1. InCuAu2 (No. 139): optB86b-vdW atomic volume 17.1 Å^3/atom
2. Pt2CuAl4 (R-3m): SevenNet-0 (machine-learned potential) atomic volume 15.4 Å^3/atom